compound  space group  functional  formation energy [eV/atom]
AuCuZn$_{4}$  #12  HSE  -0.14